First-principles data

formula	symmetry	theory	magnetic moment [μ_B/atom]
Ba2P2S6	P21/c	r2SCAN+rVV10	0.00
BaMgAs2O7	P-1	r²SCAN	0.00